* Hg3Mg3ZnSe7 in R3: DFT (PBEsol) (remark: doubtful) mean high-frequency relative permittivity 7.887, static refractive index n(0) averaged over directions 2.808